Within r²SCAN, a free-standing 1.09 nm diameter [2-1-10] nanowire of WC (P-6m2) (26 atoms per repeat, as W13C13, in a competing spin state with moments of up to 0.24 μB that sum to 0.24 μB) (remark: magnetic here, unlike the bulk, perhaps spuriously; functionals differ widely on its moments; its moments gain little, and may vanish with more k-points) is found to have a ΔE per 26-atom cell with respect to the magnetic configuration with moments of up to 0.22 μB totalling 0.35 μB of -0.001 eV.